First-principles data

[r²SCAN] ZrC (Fm-3m), Pt migration by the vacancy mechanism, on Zr's site, paired with a vacancy of Zr (remark: not checked against measurements; a lower path may be missing; activation energies built on it missed their lab check): Em (3D) = 5.55 eV, peak energy of the highest impurity–vacancy exchange step, measured from the most strongly bound impurity–vacancy pair = 4.11 eV
[PBEsol on r2SCAN geometries] Pd2Si (P-62m), Ag migration by the vacancy mechanism, on Pd's site, paired with a vacancy of Pd (remark: not checked against measurements; activation energies built on it missed their lab check): Em (3D) = 1.49 eV, peak energy of the highest impurity–vacancy exchange step, measured from the most strongly bound impurity–vacancy pair = 0.62 eV
[r²SCAN] diffusion of the pair of substitutional Sb and a vacancy on Si sites along the (211) twin boundary in C11b WSi2 (remark: not checked against measurements): migration energy barrier in the [1-20] direction = 2.24 eV, migration energy barrier in the [21-5] direction = 2.24 eV, migration barrier along the easiest direction, referenced to bulk = 1.18 eV
[HSE06 on r2SCAN geometries] W2N (I41/amd), Co migration by the interstitial mechanism (remark: not checked against measurements; the host's order may not be its lowest; a lower, disordered structure isn't counted; a hybrid on so coarse a k-mesh is unreliable in a metal): Em (3D) = 1.89 eV
[RPBE on r2SCAN geometries] Rh (Fm-3m), Ca migration by the vacancy mechanism, on Rh's site, paired with a vacancy of Rh (remark: not checked against measurements): Em (3D) = 1.67 eV, peak energy of the highest impurity–vacancy exchange step, measured from the most strongly bound impurity–vacancy pair = 0.28 eV, vacancy–solute binding energy, positive for attraction = 0.51 eV
[GGA-PBEsol] cubic BN, Si_i migration, path: the lowest for long-range travel, charge +2 (remark: not checked against measurements): migration energy ΔEm = 3.89 eV
[r²SCAN] hexagonal NbN (#187), Na_i migration (remark: not checked against measurements): diffusion barrier along [001] = 2.14 eV, Em (3D) = 3.02 eV, dissolution energy of Na at the rate-limiting saddle point (reference: bulk sodium) = 11.95 eV
[PBEsol on r2SCAN geometries] hexagonal MoC (#187), manganese diffusion via vacancies, on Mo's site, paired with a vacancy of Mo (remark: not checked against measurements; activation energies built on it missed their lab check): Em in the (001) plane = 3.31 eV, upper bound on the migration barrier for three-dimensional diffusion = 3.55 eV, peak energy of the highest impurity–vacancy exchange step, measured from the most strongly bound impurity–vacancy pair = 2.93 eV
[RPBE on r2SCAN geometries] orthorhombic TiSi2 (#63), Ge_i migration, axes a < c < b (remark: not checked against measurements): diffusion barrier along [001] = 1.29 eV, Em in the (010) plane = 1.65 eV, Em (3D) = 1.74 eV, dissolution energy of Ge at the rate-limiting saddle point (reference: bulk germanium) = 5.80 eV, E_int − E_min, with E_int for the true interstitial and E_min for the lowest-energy form, on a host site = 1.18 eV, diffusion barrier between interstitial sites, excluding paths that rest on a host atom's site = 0.81 eV
[r²SCAN] tetragonal Al3Ru2 (#139), zinc diffusion via vacancies, on Al's site, paired with a vacancy of Al (remark: not checked against measurements; an upper bound; activation energies built on it missed their lab check): Em in the (001) plane = 0.92 eV, upper bound on the migration barrier for three-dimensional diffusion = 3.34 eV, peak energy of the highest impurity–vacancy exchange step, measured from the most strongly bound impurity–vacancy pair = 0.47 eV
[r²SCAN] Ta (P42/mnm), Zn migration by the interstitial mechanism (remark: not checked against measurements; activation energies built on it missed their lab check): diffusion barrier along [001] = 0.91 eV, Em (3D) = 1.06 eV
[optB86b-vdW on r2SCAN geometries] hexagonal Os (#194), antimony diffusion via vacancies, on Os's site, paired with a vacancy of Os (remark: not checked against measurements): Em in the (001) plane = 3.36 eV, upper bound on the migration barrier for three-dimensional diffusion = 3.49 eV, peak energy of the highest impurity–vacancy exchange step, measured from the most strongly bound impurity–vacancy pair = 0.96 eV, vacancy–solute binding energy, positive for attraction = 0.97 eV
[HSE] rhombohedral LaAlO3 (R-3c), K migration by the interstitial mechanism, path: the lowest for long-range travel, charge +1 (remark: not checked against measurements): migration energy ΔEm = 1.43 eV
[r²SCAN] diffusion of the pair of substitutional S and a vacancy on Si sites in bulk tetragonal MoSi2 (remark: this method missed its lab check): activation barrier for migration = 1.15 eV
[r²SCAN] orthorhombic Mo2C (#60), manganese diffusion via vacancies, on Mo's site, paired with a vacancy of Mo, axes a < c < b (remark: not checked against measurements; a lower path may be missing; activation energies built on it missed their lab check): diffusion barrier along [100] = 2.58 eV, upper-bound migration barrier for diffusion in the (010) plane = 2.70 eV, upper bound on the migration barrier for three-dimensional diffusion = 2.73 eV, peak energy of the highest impurity–vacancy exchange step, measured from the most strongly bound impurity–vacancy pair = 1.77 eV
[PBEsol on r2SCAN geometries] hexagonal TaN (#189), Re_i migration (remark: not checked against measurements): diffusion barrier along [001] = 2.24 eV, Em (3D) = 3.03 eV
[r²SCAN] diffusion of the interstitial F in bulk fluorite NiSi2 (remark: not checked against measurements): activation barrier for migration = 0.98 eV
[GGA-PBEsol] diffusion of the interstitial N along the (101) twin boundary in MnP-type NiSi (remark: not checked against measurements; a path might leave an antisite behind; some host atoms leave their sites in the lowest form): migration energy barrier in the [010] direction = 1.40 eV, migration barrier along the easiest direction, referenced to bulk = 0.66 eV, migration barrier in the easiest direction minus the bulk's, plus the segregation energy = -0.87 eV
[RPBE on r2SCAN geometries] hexagonal Re (#194), lithium diffusion via vacancies, on Re's site, paired with a vacancy of Re (remark: not checked against measurements): Em (3D) = 1.61 eV, peak energy of the highest impurity–vacancy exchange step, measured from the most strongly bound impurity–vacancy pair = 0.84 eV, vacancy–solute binding energy, positive for attraction = 0.15 eV
[RPBE on r2SCAN geometries] tetragonal TaTiN2 (#141), diffusion of nitrogen-site tin via nitrogen vacancies, an ordered alloy (remark: not checked against measurements; activation energies built on it missed their lab check): diffusion barrier along [010] = 2.20 eV, upper bound on the migration barrier for three-dimensional diffusion = 2.26 eV, peak energy of the highest impurity–vacancy exchange step, measured from the most strongly bound impurity–vacancy pair = 0.96 eV
[r²SCAN] tetragonal Ti2CN (#141), Ge_i migration, an ordered alloy (remark: not checked against measurements): diffusion barrier along [100] = 1.98 eV, Em in the (001) plane = 2.92 eV, Em (3D) = 3.12 eV, dissolution energy of Ge at the rate-limiting saddle point (reference: bulk germanium) = 11.00 eV, E_int − E_min, with E_int for the true interstitial and E_min for the lowest-energy form, on a host site = 1.25 eV, diffusion barrier between interstitial sites, excluding paths that rest on a host atom's site = 0.73 eV
[r²SCAN] cubic Mo (#229), potassium diffusion via vacancies, on Mo's site, paired with a vacancy of Mo (remark: not checked against measurements): Em (3D) = 2.12 eV, peak energy of the highest impurity–vacancy exchange step, measured from the most strongly bound impurity–vacancy pair = 2.12 eV, vacancy–solute binding energy, positive for attraction = 1.32 eV
[GGA-PBEsol] zircon-type ZrSiO4, Pd_i migration, path: the lowest for long-range travel along one line, charge 0 (remark: not checked against measurements): migration energy ΔEm = 0.12 eV
[r²SCAN] hexagonal AlTa2C (#194), molybdenum diffusion via vacancies, on Al's site, paired with a vacancy of Al (remark: not checked against measurements; activation energies built on it missed their lab check): Em in the (001) plane = 1.38 eV, peak energy of the highest impurity–vacancy exchange step, measured from the most strongly bound impurity–vacancy pair = 1.38 eV